{"formula": "clean Cu(111) compared with amorphous HfO2 with an OH density of 6.7 nm⁻²", "case": "initial uptake of tetrakis(tert-butoxo)hafnium after the inhibitor bis(dimethylamino)dimethylsilane (100 Pa; a full layer wherever it stays), gas-phase precursor at a pressure of 10 Pa", "xc": "transition-state theory on rev-vdW-DF2//r2SCAN+rVV10 (no better than guessing on published processes)", "remark": "this method missed its lab check on sticking probabilities; first steps on ideal surfaces, not a film's selectivity; one patch of a glass that a learned potential made; this approach missed its lab check on selectivity; uptake on HfO2 is rough", "log10 of the uptake rate on Cu(111) over that on HfO2 (150 °C)": 12.9}
{"formula": "β-Si3N4(0001) slab carrying 6.0 OH and 6.0 NH surface groups per nm²", "case": "reaction RuCpEt(CO)2 → Ru(C5H5)Et(CO)* + CO (RuCpEt(CO)2 = dicarbonyl(cyclopentadienyl)(ethyl)ruthenium), 1.50 nm² supercell, gas pressure 10 Pa", "xc": "transition-state theory on rev-vdW-DF2//r2SCAN+rVV10", "remark": "this method missed its lab check on sticking probabilities; the slab has a lower form; with estimated vibrations", "log10 of the net rate per site in s⁻¹, ignoring competing reactions (150 °C)": -19.7, "log10 of the net rate per site in s⁻¹, ignoring competing reactions (250 °C)": -16.2, "log10 of the net rate per site in s⁻¹, ignoring competing reactions (350 °C)": -13.8, "log10 of the net rate per site in s⁻¹, ignoring competing reactions (450 °C)": -12.0}
{"formula": "Cl-terminated Si(100)-(2×1) (one Cl per dimer atom)", "case": "etch step (*Si)2(*SiCl)SnCl + HCl(g) → (*Si)(*SiCl)SnCl2 + *SiH (HCl breaking the Sn-Si back bond; Sn in place of the reacting Si atom), 1.18 nm² surface cell", "xc": "transition-state theory on HSE06-D3(BJ)//r2SCAN+rVV10", "remark": "r2SCAN+rVV10 missed its lab check on barriers; a higher saddle may lie on the way; a lower path may exist", "log10 of the rate of crossing the barrier in s⁻¹ (from the gas at 1 Torr, per free site, 25 °C)": -21.9, "log10 of the rate of crossing the barrier in s⁻¹ (from the gas at 1 Torr, per free site, 250 °C)": -11.3, "log10 of the rate of crossing the barrier in s⁻¹ (from the gas at 1 Torr, per free site, 600 °C)": -5.5, "log10 of the rate constant of crossing the barrier in s⁻¹ (from the adsorbed state, 25 °C)": -15.8, "log10 of the rate constant of crossing the barrier in s⁻¹ (from the adsorbed state, 250 °C)": -4.1}
{"formula": "e + ZnCl2(C2H4) → C2H4 + ZnCl2+ + 2e (dissociative ionization, gas phase)", "xc": "ωB97M-V//ωB97X-D3(BJ)", "remark": "not checked against measurements", "thermochemical threshold energy at 0 K [eV]": 12.06}
{"formula": "CHCCHC* → CCHCC* + H* on Co(0001)", "xc": "harmonic transition-state theory on rev-vdW-DF2", "remark": "this method missed its lab check on barriers", "log10 of the forward rate constant in s⁻¹ (200 °C)": 2.4, "log10 of the forward rate constant in s⁻¹ (300 °C)": 4.4, "log10 of the forward rate constant in s⁻¹ (400 °C)": 5.8, "log10 of the backward rate constant in s⁻¹ (300 °C, per site at unit coverages)": 6.7}
{"formula": "adsorbed Mo monomer on a pseudomorphic Ir double layer on Ru(0001)", "xc": "transition-state theory on PBEsol with r2SCAN+rVV10's prefactor", "remark": "not checked against measurements; the added element's arrangement is assumed", "rate per path of hopping in the easiest direction (25 °C) [s⁻¹]": 78, "rate per path of hopping in the easiest direction (100 °C) [s⁻¹]": 11000, "rate per path of hopping in the easiest direction (250 °C) [s⁻¹]": 3.1e+06, "rate per path of hopping in the easiest direction (400 °C) [s⁻¹]": 7e+07}
{"formula": "reaction Ni(Cp)* → Ni(cyclo[CCHCHCHCH])* + H* on Ni-terminated δ-Ni2Si(100) (axes b < a < c)", "xc": "optB88-vdW//rev-vdW-DF2", "remark": "the same calculation in rev-vdW-DF2 missed its lab check", "activation barrier from the adsorbed reactant [eV]": 0.96}
{"formula": "AlNi", "sg": "#221", "case": "under hydrostatic tension", "xc": "r2SCAN meta-GGA", "remark": "not checked against measurements; approximate; only a few wavevectors were tested", "true stress at the first instability (by a soft phonon) [GPa]": 26.7, "engineering mean linear strain at the first instability [%]": 9.6}
{"formula": "threefold-coordinated Ga atom with one dangling bond and three As neighbours, near the interface between HfO2 and GaAs(110)", "case": "1.0 Å into the GaAs from interface 2, the lower (110) face of GaAs against HfO2, total charge +1, reaction: Ga-H + H on an anion → bare Ga + H2", "xc": "HSE06 hybrid DFT", "remark": "one path at one site in one model; not checked against measurements", "reverse barrier [eV]": 0.50}
{"formula": "gas-phase reaction MoCp2H2 → MoCp2 + H2", "xc": "r2SCAN-D4//PBE0-D3(BJ)", "remark": "not checked against measurements", "reaction enthalpy at 298 K [kJ/mol]": 114.3}
{"formula": "NH2-covered Al-terminated γ-TiAl(110)", "case": "surface cell area 1.37 nm²", "xc": "optB88-vdW//rev-vdW-DF2", "remark": "not checked against measurements; the surface itself rearranges", "mean formation energy per adsorbate (5.8 per nm², against NH3(g) and H2(g)) [eV]": -0.90, "mean formation energy per adsorbate (8.8 per nm², against NH3(g) and H2(g)) [eV]": -0.83}
{"formula": "gas-phase dissociative ionization e⁻ + CuCp(N2) → CuCp + N2⁺ + 2 e⁻", "xc": "B2GP-PLYP-D3(BJ)//ωB97X-D3(BJ)", "remark": "not checked against measurements", "thermochemical threshold energy at 0 K [eV]": 16.78}
{"formula": "polar orthorhombic (Pca21) ZrO2 with Y on 6.25% of the cation sites and compensating vacancies on 1.56% of the O sites", "case": "mechanically free, single Zr30Y2O63 SQS, monodomain, long axis as 1, polarization as 3, sign of P taken from the fluorite reference", "xc": "HSE06 hybrid DFT", "remark": "not checked against measurements", "elastic constant C11 [GPa]": 335, "elastic constant C22 [GPa]": 388, "elastic constant C33 [GPa]": 388, "elastic constant C23 [GPa]": 129, "elastic constant C13 [GPa]": 101, "elastic constant C12 [GPa]": 133}
{"formula": "interstitial H in amorphous In-Ga-Zn oxide (In:Ga:Zn = 1:1:2)", "case": "162-atom sample no. 5", "xc": "DD-PBE0 + transition-state theory with r2SCAN prefactors", "remark": "a learned potential made the glass; the activation energy is too high, to judge by measurements", "log10 of the defect's diffusivity in cm²/s (charge +1, at 100 °C)": -18.8, "log10 of the defect's diffusivity in cm²/s (charge +1, at 200 °C)": -15.1, "log10 of the defect's diffusivity in cm²/s (charge +1, at 300 °C)": -12.7, "log10 of the defect's diffusivity in cm²/s (charge +1, at 400 °C)": -11.0}
{"formula": "hydroxylated rutile SnO2(110) with 4.7 terminal OH and 4.7 bridging OH per nm²", "case": "reaction O-H* + ZnCl2 → O-ZnCl* + HCl (first ligand exchange), 1.29 nm² surface cell", "xc": "RPBE//r2SCAN+rVV10", "remark": "r2SCAN+rVV10 missed its lab check on barriers; a higher saddle may lie on the way; sensitive to the slab's thickness", "activation barrier (from the adsorbed state) [eV]": 1.21, "transition-state energy (relative to the separated reactants) [eV]": 0.82, "reverse barrier (from the adsorbed products) [eV]": 0.24, "overall barrier (largest rise from any state to a later one, desorption included) [eV]": 1.21}
{"formula": "low quartz (O2Si)", "case": "Al_Si–Al_Si center, charge -1, spin 1/2, about C1 symmetry, nucleus: O with 1 Si at 1.58 Å and 1 Al at 1.71 Å, 2.67 Å from the atom with the most spin", "xc": "HSE06 hybrid DFT", "isotropic ¹⁷O hyperfine coupling a [MHz]": -11.4, "axial ¹⁷O hyperfine coupling b (A∥ = a + 2b) [MHz]": -7.61, "quadrupole coupling eQVzz/h of ¹⁷O [MHz]": -3.48, "field-gradient asymmetry η": 0.15, "net spin on the atom (in its Voronoi cell) [electrons]": 0.041, "net s spin on the atom (in its PAW sphere) [electrons]": 0.002}
{"formula": "AuAl2", "sg": "Fm-3m", "case": "fluorite-type structure, in tension along [100], other stresses relaxed", "xc": "r2SCAN meta-GGA", "stiffness of the softest long-wavelength acoustic wave (at 12.5% tensile strain) [GPa]": 9.9, "stiffness of the softest long-wavelength acoustic wave (at 15% tensile strain) [GPa]": 2.6}
{"formula": "aqueous ligand substitution [VO(OH)3] + HF → [VOF(OH)2] + H2O", "xc": "r2SCAN-D4/SMD//B3LYP-D4 with no outer waters", "remark": "not checked against measurements, and ωB97M-V/SMD's mean absolute error on binding constants is 8.1 log units", "log10 of the equilibrium constant at 25 °C": 5.1}
{"formula": "baddeleyite (O2Zr)", "case": "point defect Zn_i, atoms exchanged with reservoirs of the pure elements", "xc": "rev-vdW-DF2 with HSE06 band edges", "remark": "a lower state may be missing; not checked against measurements", "formation energy with Fermi level in mid gap [eV]": 1.60, "most stable charge with Fermi level in mid gap [e]": 2}
{"formula": "the gas-phase dissociative electron attachment e⁻ + BCl2I → BCl2⁻ + I", "xc": "r2SCAN-D4//ωB97X-D3(BJ)", "remark": "not checked against measurements", "thermochemical threshold energy at 0 K [eV]": 2.20}
{"formula": "GaN(0001) with 75% of the surface Ga atoms terminated by OH and 25% by H2O", "case": "etch step *Ga + *OH + HF(g) + H2O(g) → *Ga-F + H2O(g) + H2O(g) (HF turning OH into H2O, with H2O as the proton's relay), 1.05 nm² surface cell", "xc": "HSE06-D3(BJ)//r2SCAN+rVV10", "remark": "not checked against measurements; other bonds change too; the polar slab has an unscreened field; the surface is metastable, as it has a lower form", "co-adsorption energy of both molecules before reaction (negative if bound) [eV]": -1.35}
{"formula": "fluorinated (-111) facet of m-HfO2 carrying 18.3 F per square nanometre", "case": "reaction Hf(hfac)3* + F* → Hf vacancy + HfF(hfac)3(g) at a top Hf atom (originally bonded to already come out onto the surface, 6.3 Å from its site, and has 6 F), on a reconstructed surface, cell area 1.31 nm²", "xc": "rev-vdW-DF2//r2SCAN+rVV10", "remark": "not checked against measurements; crowded by its periodic images; the surface has many rebuilt forms, and lower ones may exist; the surface is metastable, as it has a lower form", "desorption energy of the etch product [eV]": 2.28}
{"formula": "H-covered diamond(111)", "case": "reaction H(g) + H* → H2(g) (abstraction by a radical) at a surface C atom, 0.88 nm² surface cell", "xc": "transition-state theory on RPBE//r2SCAN+rVV10", "remark": "r2SCAN+rVV10 missed its lab check on barriers", "log10 of the rate of crossing the barrier in s⁻¹ (from the gas at 1 Torr, per free site, 700 °C)": 5.3, "log10 of the rate of crossing the barrier in s⁻¹ (from the gas at 1 Torr, per free site, 900 °C)": 5.4, "log10 of the rate of crossing the barrier in s⁻¹ (from the gas at 1 Torr, per free site, 1100 °C)": 5.4}
{"formula": "reduced-density amorphous InGaZnO4 (ρ = 5.53 g cm⁻³)", "case": "O atom (bonded to 2 In, 1 Ga and 1 Zn at 1.91 to 2.31 Å), no defects, quench #5", "xc": "HSE06 on r2SCAN geometries", "remark": "such values missed their lab check; a learned potential made the glass", "quadrupole coupling C_Q of ¹⁷O [MHz]": 1.90}